DFT results

Compound; Symmetry; System; Method; Remark; Result
Zr5Te6; P-3m1; I substituting for Te (site 1 of 3), 1 in 18; DFT (LDA); doubtful: it includes the strain energy of another functional's geometry; ΔE_sub 0.34 eV
In4AlGaTe2Se4; Cm; -; r2SCAN+D3(BJ); -; volume 30.1 Å^3/atom
MgZn4O5; Immm; -; DFT (PBEsol); -; conduction-band effective mass 0.21 m_0
Ti6Al2P; P-62m; neutral missing Ti atom (14-fold site), 54 atoms/cell; hybrid DFT (HSE06); -; density of states within about 0.4 eV of the Fermi energy 0.582 states/eV per atom
Ag3In7Sn2; P3m1; neutral H interstitial, 36 atoms/cell; DFT (r2SCAN); -; density of states within about 0.4 eV of the Fermi energy 0.365 states/eV per atom
InAl3As2Sb2; Cm; -; DD-r2SCANH; -; "calculated largest energy gap near the Fermi level 1.310 eV; calculated energy gap between occupied and unoccupied states 1.310 eV"
Ru2IrCuAl2; P4/mmm; Mo substituting for Ru, 1 in 8; DFT (r2SCAN); -; "a-axis length 2.965 Å; c lattice constant 9.065 Å; ⟨dNN⟩ (dopant site, 8-fold coordination) 2.632 Å; per-atom volume change ΔV/V0 1.160 %"
Mn4CoPd2Ni; I4/mmm; -; MACE-MPA-0 (machine-learned potential); -; "second-order elastic constant C44 104.0 GPa; highest Γ-point phonon frequency of the simulation cell 276.6 cm⁻¹; ν (Hill average) 0.334; longitudinal acoustic velocity (polycrystalline average) 5.437 km s⁻¹; transverse sound velocity vt of the polycrystalline aggregate 2.713 km s⁻¹; θD from the mean sound velocity 377.6 K"
Pt2PdZn4; I4/mmm; Li dopant on a Zn site, 1/16 substitution; r2SCAN+SOC; doubtful: it includes the strain energy of another functional's geometry; ΔE_sub -0.25 eV
1T-HfTe2; P-3m1; Sb substituting for Te, 1 in 18; optB88-vdW; -; density of states within about 0.4 eV of the Fermi energy 0.259 states/eV per atom
Pb3Sn2S3Te2; Cm; -; optPBE-vdW; -; "calculated largest energy gap near the Fermi level 0.688 eV; calculated energy gap between occupied and unoccupied states 0.688 eV"
Sc4TiO4Se4; C2/m; -; DFT (PBEsol); -; "density of states within about 0.4 eV of the Fermi energy 0.106 states/eV per atom; G_VRH 42.27 GPa; E_Hill 109.2 GPa; ν (Hill average) 0.292; longitudinal acoustic velocity (polycrystalline average) 5.458 km s⁻¹; transverse sound velocity vt of the polycrystalline aggregate 2.958 km s⁻¹"
TaMoS4; P1; neutral missing S atom (site 4 of 4), 36 atoms/cell; HSE06+D3(BJ); -; density of states within about 0.4 eV of the Fermi energy 0.253 states/eV per atom
BaCu2Si; Pmmn; (100) surface plane, film 6.2 angstroms in thickness; hybrid DFT (HSE06); -; density of states within about 0.2 eV of the Fermi energy 0.271 states/eV per atom
MnFeGe; P31m; Al dopant on a Ge site (next to 6 Fe and 3 Mn), 1/9 substitution; r2SCAN+rVV10; -; "density of states within about 0.4 eV of the Fermi energy 0.557 states/eV per atom; spin polarisation near the Fermi level -62.00 %; total spin magnetic moment of the cell 47.92 μB; maximum local spin moment 3.442 μB"
AuZn; P2_13; neutral H interstitial, 32 atoms/cell; hybrid DFT (HSE06); -; density of states within about 0.4 eV of the Fermi energy 0.176 states/eV per atom
Sr6ZnBi2; P-62m; (10-10) surface, 7.6 Å film; DFT (PBEsol); -; "mean distance to the closest neighbouring atom 3.298 Å; film thickness t from the outermost nuclear positions 6.303 Å; shortest interatomic distance 3.252 Å"
La3Co2In4; P3; neutral La vacancy, 27-atom cell, from the pure elements; DFT (PBEsol); -; defect formation enthalpy ΔHf 2.88 eV
ScZr2Au6; C2/m; (100) surface, 8.6 Å film; DFT (r2SCAN); -; "mean distance to the closest neighbouring atom 2.754 Å; film thickness t from the outermost nuclear positions 7.844 Å; shortest interatomic distance 2.711 Å"
CsRb2Au3As2; R-3m; neutral missing Cs atom, 32 atoms/cell; hybrid DFT (HSE06); -; "calculated largest energy gap near the Fermi level 1.791 eV; calculated energy gap between occupied and unoccupied states 0.000 eV"
Ti2Co3Ga; P-3m1; (10-10) surface, 10.6 Å film; MS-PBEl; -; "density of states within about 0.2 eV of the Fermi energy 0.464 states/eV per atom; spin polarisation near the Fermi level 42.80 %; maximum local spin moment 1.487 μB"
TaTi3Cu6Ga2; Cm; -; DFT (PBEsol); doubtful: it relaxed to a cell whose proportions differ from the given one's by over 8%; "density of states within about 0.4 eV of the Fermi energy 0.959 states/eV per atom; spin polarisation near the Fermi level 0.55 %; maximum local spin moment 0.520 μB; ΔE_mix vs. Cmmm Ti2Cu3Ga and Cmmm Ta2Cu3Ga 10.26 meV atom⁻¹"
Ca2MgPt2; Immm; (100) surface plane, film 8.6 angstroms in thickness; MGGAC; -; calculated electronic band gap 0.00 eV
MnN4H8Cl2; C2/m; neutral missing Cl atom, 45-atom supercell, referenced to the pure elements; PET-OMat-S (machine-learned potential); -; defect formation enthalpy ΔHf 3.04 eV